Formula, Space group, Functional, Remark, θD^el [K]
Hf2Rh2AsP, P-4m2, optB88-vdW, -, 292.8
Nb2MoAl9, Fmmm, PET-OMat-S (machine-learned potential), -, 588.6
ordered Ba0.5Ca2.5SrTa2O9, "P-6, hexagonal", MACE-MPA-0 (machine-learned potential), -, 372.7
ThAgLiRb2O4, "Cm, monoclinic", HSE12, -, 230.6
CdBaAsH, "P4/nmm, tetragonal", PBEsol, -, 239.8
LaPdZn2Al, Imm2, PBEsol, -, 219.8
Sr2H3Br, "P-3m1, trigonal", BLYP, -, 266.8
Sr3STe2, "I4/mmm, tetragonal", PBEsol, -, 237.7
PdTe2Se3, "Pm, monoclinic", PET-OMAD-S (machine-learned potential), -, 194.2
NbCuAg2Te4, "P-42m, tetragonal", PBEsol, -, 165.2
ordered Ga0.6Al0.4P0.6As0.4, "Imm2, orthorhombic", GFN1-xTB (tight binding), -, 357.9
In2Ga3BSb6, Pmm2, PET-MAD-S 1.6 (machine-learned potential), -, 244.2
Hf2RuSi2, Immm, PBEsol, -, 414.9
RbNa2BN2, I4/mmm, PBEsol+D3(BJ), -, 336.5
In2La3, "Immm, orthorhombic", BLYP, doubtful: it relaxed to a cell whose proportions differ from the given one's by over 8%, 160.7
NbV2Sb, "Ama2, orthorhombic", PBEsol, -, 425.8
CaLaZn, I4mm, HSE06, -, 224.9
VZnAl2, I-4m2, HISS, -, 538.4
Nb3VSn2, Amm2, PBEsol, -, 387.2
AgYP, "P-6m2, hexagonal", HISS, -, 300.8
Al2CO, "P-4m2, tetragonal", PET-OMat-S (machine-learned potential), -, 855.9
ordered ZnSe0.375Te0.625, "P3m1, trigonal", PBEsol, -, 235.9
Zn3Y6Al2In, Immm, PBEsol, -, 316.0
Na3ClBr2, P-3m1, PBEsol, -, 239.8
AgMgCsTe2, "I-4m2, tetragonal", PBEsol, -, 159.3
CdBeGeSO3, "P1, triclinic", PBEsol, -, 390.4
CdCu2GeS3Se, "Cm, monoclinic", LC-ωPBE, -, 309.8
CuAgBa2S4, "P4/mmm, tetragonal", PBEsol, -, 272.1
Sr2Hf3S8, C2/m, PBEsol, -, 230.0
CdSnBr6, R-3, HSE06, -, 160.1
BeZn7S5Se3, P3m1, PBEsol, -, 337.3
Mg4ZnSe5, R3m, HSE06, -, 259.7